First-principles data

## SnInRh (I4/mmm), (100) slab
r2SCAN results
work function: 4.45 eV